First-principles data

With rev-vdW-DF2, we obtain for an ordered monolayer of the sulfonic acid C12H26O3S (R-SO3H → RSO3* + ½ H2, R = dodecyl) on bare (110)-oriented RuAl surface (surface density 3.99 molecules per nm², 1 in each cell) (remark: this kind of calculation missed its lab check; r2SCAN+rVV10's magnetism here may be an artefact) a monolayer thickness (from the uncoated surface's top atom to the molecules', not counting H) of 14.2 Å.
With rev-vdW-DF2, we obtain for an ordered monolayer of the thiol C7H8S (R-SH → RS* + H*, R = benzyl, H* on a surface anion) on bare (10-10)-oriented GaN surface (surface density 2.43 molecules per nm², 2 in each cell) (remark: this kind of calculation missed its lab check) a monolayer thickness (from the uncoated surface's top atom to the molecules', not counting H) of 4.7 Å.
With rev-vdW-DF2, we obtain for an ordered monolayer of the carboxylic acid C13H23F3O2 (R-COOH → RCOO* + ½ H2, R = 12,12,12-trifluorododecyl) on bare NiAl(110) (4.33 molecules per nm², 1 per cell) (remark: this kind of calculation missed its lab check) a monolayer thickness (from the uncoated surface's top atom to the molecules', not counting H) of 15.8 Å.
With rev-vdW-DF2, we obtain for an ordered monolayer of the carboxylic acid C7H6O2 (R-COOH → RCOO* + H*, R = phenyl, H* on a surface anion) on adsorbate-free rutile-type SnO2(110) (surface density 2.33 molecules per nm², 1 in each cell) (remark: this kind of calculation missed its lab check; sensitive to the slab's thickness) a monolayer thickness (from the uncoated surface's top atom to the molecules', not counting H) of 5.3 Å.
With rev-vdW-DF2, we obtain for an ordered monolayer of the aminosilane C6H17NSi (O-H* + R-SiMe2(NMe2) → O-SiMe2R* + HNMe2, R = ethyl) on OH-terminated 4H-SiC(0001), one OH per outermost Si atom (surface density 3.05 molecules per nm², 1 in each cell) (remark: this kind of calculation missed its lab check; on the hexagonally stacked one of this polytype's two terraces) a monolayer thickness (from the uncoated surface's top atom to the molecules', not counting H) of 4.0 Å.
Calculations on an ordered monolayer of the carboxylic acid C19H38O2 (R-COOH → RCOO* + H*, R = octadecyl, H* on a surface anion) on adsorbate-free rutile-type TiO2(110) (surface density 2.61 molecules per nm², 1 in each cell) with rev-vdW-DF2 (remark: this kind of calculation missed its lab check; sensitive to the slab's thickness) yield a monolayer thickness (from the uncoated surface's top atom to the molecules', not counting H) of 12.8 Å.
Calculations on an ordered monolayer of the thiol C8H18S (R-SH → RS* + H*, R = octyl, H* on a surface anion) on bare monoclinic ZrO2(001) (3.73 molecules per nm², 1 per cell) with rev-vdW-DF2 (remark: this kind of calculation missed its lab check) yield a monolayer thickness (from the uncoated surface's top atom to the molecules', not counting H) of 7.9 Å.
Calculations on an ordered monolayer of the phosphonic acid C10H6F17O3P (R-PO(OH)2 → RPO3H* + ½ H2, R = 1H,1H,2H,2H-perfluorodecyl) on bare (111)-oriented nickel surface (surface density 3.21 molecules per nm², 1 in each cell) with rev-vdW-DF2 (remark: this kind of calculation missed its lab check) yield a monolayer thickness (from the uncoated surface's top atom to the molecules', not counting H) of 13.8 Å.
Calculations on an ordered monolayer of the amine C12H27N (R-NH2 → RNH2*, R = dodecyl) on bare tetragonal SrTiO3(001), SrO-ended (surface density 3.3 molecules per nm², 1 in each cell) with rev-vdW-DF2 (remark: this kind of calculation missed its lab check) yield a monolayer thickness (from the uncoated surface's top atom to the molecules', not counting H) of 10.8 Å.
With rev-vdW-DF2, we obtain for an ordered monolayer of the carboxylic acid C7HF5O2 (R-COOH → RCOO* + ½ H2, R = pentafluorophenyl) on bare Ag(111) (2.78 molecules per nm², 1 per cell) (remark: this kind of calculation missed its lab check) a monolayer thickness (from the uncoated surface's top atom to the molecules', not counting H) of 6.4 Å.
Calculations on an ordered monolayer of the thiol C18H38S (R-SH → RS* + ½ H2, R = octadecyl) on bare Ta(110) (5.21 molecules per nm², 2 per cell) with rev-vdW-DF2 (remark: this kind of calculation missed its lab check) yield a monolayer thickness (from the uncoated surface's top atom to the molecules', not counting H) of 22.2 Å.
With rev-vdW-DF2, we obtain for an ordered monolayer of the sulfonic acid C8H18O3S (R-SO3H → RSO3* + ½ H2, R = octyl) on bare (111)-oriented aluminum surface (surface density 3.63 molecules per nm², 1 in each cell) (remark: this kind of calculation missed its lab check) a monolayer thickness (from the uncoated surface's top atom to the molecules', not counting H) of 10.4 Å.